Computed values

Crystal; Space group; Case; Method; Defect formation energy for a midgap Fermi level, minimized over the allowed atomic chemical potentials [eV]
Cu2MgTiO4; No. 15; V_Cu; the study of a defect (r2SCAN, against HSE06's band edges); 0.39
Na2Cu2MgZnTe4; No. 11; H_i; the study of a defect (r2SCAN, against HSE06's band edges); 1.12
CaPbMg14Te16; P-4m2; interstitial H; the study of a defect (r2SCAN, against HSE06's band edges); 1.10
Mg2ZnBeTe4; No. 82; Li_Mg; the study of a defect (r2SCAN, against HSE06's band edges, with one trapped carrier's self-interaction removed); -0.29
Mg5Sn2Se3I8; No. 164; H_i; the study of a defect (r2SCAN+rVV10, against HSE06's band edges); 1.56
KYMgSeS2; No. 160; P_S; the study of a defect (r2SCAN, against HSE06's band edges); 1.15
SnGeO3; No. 148; N_O; the study of a defect (r2SCAN+rVV10, against HSE06's band edges, with one trapped carrier's self-interaction removed); 1.45
LiMgAs; F-43m; interstitial H; the study of a defect (r2SCAN, against HSE06's band edges); 1.92